Calculated properties

Ru(0001) surface with a 1/4 ML p(2×2) oxygen adlayer in hcp hollow sites, surface Ru atom (bonded to H and 9 Ru, and to S of the adsorbate; 1.2 Å below the adsorbate-free surface's top heavy atom) beside reacted PhSH (split into C6H5S (on O and Ru) and H (on Ru)), coverage 0.99 per nm² by r2SCAN ΔSCF on r2SCAN+rVV10 geometries (remark: its lab check passed, but had no case like this; other products may be lower) => core-level Ru 3d5/2 binding energy (from the Fermi level, calibrated to one measured line) 279.84 eV, core-level Ru 3d5/2 binding-energy shift (relative to the substrate's own line) -0.16 eV, initial-state part of the Ru 3d5/2 shift (relative to the substrate's own line) -0.16 eV, final-state (screening) part of the Ru 3d5/2 shift (relative to the substrate's own line) 0.00 eV